1. MgSc4Se5 in I4/m: r2SCAN meta-GGA magnitude of CQ(Sc) 0.623 MHz, highest-frequency Sc NQR line 0.121 MHz
2. Cs2MnSnS4 in Fddd: r2SCAN+rVV10 magnitude of CQ(Mn) 10.2 MHz, highest-frequency Mn NQR line 3.07 MHz, principal component of the electric field gradient at the tin site -2.72 ×10²¹ V/m², tin electric field gradient (EFG) asymmetry parameter 0.59, principal component of the electric field gradient at the sulfur site 12.5 ×10²¹ V/m², sulfur electric field gradient (EFG) asymmetry parameter 0.40
3. C8H4N2S2 in P21/c: r2SCAN+rVV10 magnitude of CQ(S) 27.4 MHz, highest-frequency S NQR line 14.8 MHz
4. MgPt4Zn2Ge in P4/mmm: r2SCAN meta-GGA magnitude of CQ(Ge) 8.72 MHz, highest-frequency Ge NQR line 1.45 MHz
5. Mg2Zn3Ga2 in C2/m: r2SCAN meta-GGA magnitude of CQ(Ga) 14.1 MHz, highest-frequency Ga NQR line 7.57 MHz
6. MgHfZr6 in P4/mmm: r2SCAN meta-GGA magnitude of CQ(Hf) 757 MHz, highest-frequency Hf NQR line 162 MHz
7. Cs2Gd6N2Te7 in C2/m: r2SCAN+rVV10 magnitude of CQ(N) 0.797 MHz, highest-frequency N NQR line 0.791 MHz
8. Co4AlGe in Pmc21: r2SCAN meta-GGA magnitude of CQ(Ge) 23.4 MHz, highest-frequency Ge NQR line 3.87 MHz